Computed values

The (N_O + Li_Zn) complex in monoclinic IGZO (InGaZnO4) [P2/m] (alloy with ordered site occupancy) was studied in PBE0 (remark: the host may rearrange around Li_Zn–N_O(+6); Li_Zn–N_O(+6) may not be converged; N_O(+5) may not be converged), where its association energy for Li_Zn^{•} + N_O^{•••••} -> (Li_Zn–N_O)^{••••••} (isolated defects minus complex) equals 1.23 eV.